First-principles data

With rev-vdW-DF2//r2SCAN+rVV10, we obtain for the reaction [C5H7O2]* + Ru(tmm)(CO)3 → [C5H7O2]Ru(tmm)(CO)2* + CO (Ru(tmm)(CO)3 = tricarbonyl(trimethylenemethane)ruthenium) at a full inhibitor layer of acetylacetone (enol) (bound by Hacac → C5H7O2* + ½ H2; 3.3 per nm²), less one molecule per cell, on clean Mo(110) surface (supercell area of 1.54 nm²) (remark: not checked against measurements) an adsorbed-product state energy with respect to the isolated reactants of -0.08 eV and an overall reaction energy, separated reactants to separated products of 0.04 eV.
Calculations on SiI2* → SiI* + I* on the Si-terminated Mo3Si(110) surface with RPBE//rev-vdW-DF2 (remark: not checked against measurements) yield a ΔE of reaction with adsorbates at infinite separation of -0.31 eV.
With r2SCAN+rVV10//rev-vdW-DF2, we obtain for the reaction cyclo[C(CHC)CCHCHCH]* + O* → cyclo[C(CHC)CCCHCH]* + OH* on Ir(111) (remark: not checked against measurements) a ΔE of reaction with adsorbates at infinite separation of 0.84 eV.
With RPBE//rev-vdW-DF2, we obtain for the decomposition of surface-bound CH2CHCH2O to surface-bound CH2CHCH2 and oxygen adatom on Cu(111) (remark: not checked against measurements) a ΔE of reaction with adsorbates at infinite separation of 0.27 eV.